Simulation summary

hydroxylated (001) surface of monoclinic ZrO₂ with 7.5 bridging OH groups per nm², C atom (in C9H21O3Ti; bonded to 3 H and C; one of 6 alike) of the adsorbed product of the step O-H* + Ti(OiPr)4 → O-Ti(OiPr)3* + iPrOH, θ = 0.93 nm⁻² by r2SCAN+rVV10 (remark: the product may have lower forms) -> bond length C-H 1.09 Å, bond length C-C 1.52 Å, height above the adsorbate-free surface's top heavy atom 2.5 Å
2×1-reconstructed Si(100) slab with both atoms of every dimer singly F-terminated, C atom (bonded to H, 2 C and O) of intact adsorbed AlMe2(OiPr), θ = 0.85 nm⁻² by r2SCAN+rVV10 (remark: at best metastable, as a reacted form is lower) -> bond length C-H 1.10 Å, bond length C-C 1.51 Å, bond length C-O 1.53 Å, height above the adsorbate-free surface's top heavy atom 1.5 Å
α-cristobalite SiO₂(101) slab with single (Q3) silanols at a coverage of 4.9 nm⁻², C atom (in a molecule with no bond to the surface; bonded to 3 H and Si; one of 3 alike) of intact adsorbed SiMe3(NH2), θ = 0.61 nm⁻² by r2SCAN+rVV10 -> bond length C-H 1.09 Å, bond length C-Si 1.86 Å, height above the adsorbate-free surface's top heavy atom 2.9 Å
hydroxylated α-Al₂O₃(0001) termination with 15.3 μ-OH/nm², C atom (in a molecule with no bond to the surface; bonded to 3 H and C) of intact adsorbed BuPO3H2, θ = 0.73 nm⁻² by r2SCAN+rVV10 -> bond length C-H 1.09 Å, bond length C-C 1.52 Å, height above the adsorbate-free surface's top heavy atom 7.2 Å